With MACE-MPA-0 (machine-learned potential), we obtain for titanium orthosilicate (TiSiO4) (I41md) (remark: doubtful: the cell and its end members may not have kept one structure) a mixing energy relative to TiO2 and SiO2 in the P42/mnm structure of 56.53 meV per atom.
With PBEsol, we obtain for Ti3SiO8 (Immm) (remark: doubtful: the cell and its end members may not have kept one structure) a mixing energy relative to TiO2 and SiO2 in the P42/mnm structure of 40.99 meV per atom.